- AlSrSbTe4 [Pmma, no. 51]: r2SCAN meta-GGA volume per atom 36.4 Å3/atom
- Hf2CS2 [P-3m1, no. 164]: r2SCAN meta-GGA volume per atom 18.6 Å3/atom
- Rb2Co3F12 (rubidium cobalt fluoride) [P-1, no. 2]: r2SCAN+U volume per atom 15.5 Å3/atom
- ZnCr2TeSe3 [R-3m]: DFT (PBEsol) volume per atom 21.3 Å3/atom
- Cs4Fe2O3Te2 [P-3m1]: r2SCAN+rVV10 volume per atom 30.2 Å3/atom
- Sr4Hf3O10 (strontium hafnium oxide) [I4/mmm, no. 139]: r2SCAN meta-GGA volume per atom 14.5 Å3/atom
- Nd3Pd3Bi4 [I-43d]: r2SCAN meta-GGA volume per atom 25.8 Å3/atom
- NaMn4SbSe3 [Imm2]: r2SCAN meta-GGA volume per atom 25.1 Å3/atom
- C7Cl5F3 [Cm, no. 8]: r2SCAN+rVV10 volume per atom 17.0 Å3/atom
- KTl5S3 (potassium thallium sulfide) [Cm, no. 8]: r2SCAN+rVV10 volume per atom 29.3 Å3/atom
- Mo2CuTe2I [P-6m2, no. 187]: r2SCAN meta-GGA volume per atom 32.8 Å3/atom
- LiNi2MnO4 (lithium nickel manganese oxide) [I4/mcm, no. 140]: r2SCAN+U volume per atom 8.9 Å3/atom